Computed values

According to r2SCAN meta-GGA, the Sb$_{\mathrm{Si}}$ defect (site 1 of 4) in TaTiSi$_{4}$ in C2 (1 in every 20 substituted) has a substitution energy of 2.33 eV. According to LAK, the Lu$_{\mathrm{Sr}}$ defect in Cu$_{2}$SrO$_{2}$ in Fddd (1 in every 6 substituted) (remark: doubtful: it includes the strain energy of another functional's geometry) has a substitution energy of 0.68 eV. At the SevenNet-0 (machine-learned potential) level, the La$_{\mathrm{Zr}}$ defect in TiZrHf$_{2}$O$_{8}$ in P$\bar{4}$2m (1 in every 4 substituted) shows a substitution energy of 1.45 eV. At the SevenNet-0 (machine-learned potential) level, the S$_{\mathrm{P}}$ defect (site 2 of 3) in Al$_{4}$P$_{3}$Sb in P1 (1 in every 12 substituted) shows a substitution energy of -0.46 eV. According to DFT-LDA, In substituting for Al in CdAl2S4 in I41/amd (1 in 8) has a substitution energy of 1.54 eV. According to PET-OMAD-S (machine-learned potential), Zn replacing B in Al1 As2 B1 in R3m (1 in 7) has a substitution energy of -1.15 eV. At the WC level, the O$_{\mathrm{C}}$ defect in Ti$_{5}$C$_{2}$N$_{3}$ in C2/m (1 in every 6 substituted) (remark: doubtful: it includes the strain energy of another functional's geometry) shows a substitution energy of -3.79 eV. At the PBE+D3(BJ) level, the Hf$_{\mathrm{Sn}}$ defect in MoSnS$_{4}$ in P$\bar{6}$m2 (-2% biaxial strain in the (0001) plane, 1/4 doping) shows a substitution energy of -3.81 eV. According to SevenNet-0 (machine-learned potential), the B$_{\mathrm{C}}$ defect in tetragonal LaC$_{2}$ in I4/mmm (1 in every 16 substituted) has a substitution energy of 0.54 eV. At the DFT (PBE) level, the Cd$_{\mathrm{Ga}}$ defect (next to 1 As and 3 Sb) in Ga$_{3}$AsSb$_{2}$ in P3m1 (1 in every 12 substituted) shows a substitution energy of 0.73 eV. At the r2SCAN meta-GGA level, S substituting for P in zinc-blende BP in F-43m (1 in 27) (remark: doubtful) shows a substitution energy of 1.86 eV. At the DFT (PBE) level, K replacing Rb in Cd1 N2 Rb1 Sc1 in Pmm2 (1 in 6) shows a substitution energy of -0.03 eV.